First-principles data

Hg2ZnTe3 (100) (I-4m2), 6.7 Å film by DFT-PBEsol -> valence band maximum below the vacuum level 4.92 eV
NbRhCoGa (I-4m2), Sn_Ga defect, 12.5% Sn by DFT-PBEsol -> DOS within ~0.4 eV of EF 0.617 states/eV per atom